Calculated properties

Crystal; Space group; Case; Functional; Remark; Result
GaAlN2; P3m1; +2.4% biaxial strain in the (10-10) plane; DFT-LDA; -; computed minimum direct band gap 2.554 eV
Ruddlesden-Popper Ba2ZrO4; I4/mmm; -; evGW@r2SCAN; -; computed minimum direct band gap 5.456 eV
LiAgF2; R-3m; -; HSE06 hybrid DFT; -; computed minimum direct band gap 5.067 eV
BeZn2STe2; P63mc; +3% biaxial strain in the (11-20) plane; HSE06 hybrid DFT; -; "computed minimum direct band gap 1.134 eV; strain energy 15.78 meV per atom; mean in-plane normal stress in the tension-positive convention 3.444 GPa"
Ba2SrF6; Immm; -; r2SCAN+rVV10; -; computed minimum direct band gap 7.294 eV
GaVO4; I41/a; -; HSE06 hybrid DFT; doubtful: it relaxed to a cell whose proportions differ from the given one's by over 8%; "computed minimum direct band gap 4.623 eV; hole effective mass m_h* harmonically averaged over directions 5.009 mₑ; Voigt–Reuss–Hill shear modulus 25.53 GPa; VRH-averaged elastic modulus E 62.51 GPa; second-order elastic constant C11 159.7 GPa; second-order elastic constant C12 98.55 GPa"
PdSe2Br6; P-1; at 3 GPa; evGW@r2SCAN; -; computed minimum direct band gap 2.228 eV
POBr; P4/nmm; -; r2SCAN meta-GGA; -; computed minimum direct band gap 1.620 eV
Na2NiZnO4; P2/m; -1.2% uniaxial strain along [100]; HISS; doubtful; computed minimum direct band gap 2.060 eV
ScInAl2N4; C2/m; +0.8% biaxial strain in the (100) plane; HSE06 hybrid DFT; -; computed minimum direct band gap 3.331 eV
Zn2HgAsI3; Pm; +0.8% biaxial strain in the (010) plane; AM05; -; computed minimum direct band gap 0.763 eV
Hg3CdS2Se2; Cmm2; on the lattice of Hg3ZnS2Se2; HSE06 hybrid DFT; -; computed minimum direct band gap 0.558 eV